- WGe2 on BeTe(110): r2SCAN with HSE06 band edges (remark: this method failed a lab check: a barrier's change between two contacts on one III–V crystal; this method failed a lab check: a barrier's change between two nitrides or other such compounds on Si or Ge) Schottky barrier to the conduction band 1.74 eV, Schottky barrier to the valence band 0.67 eV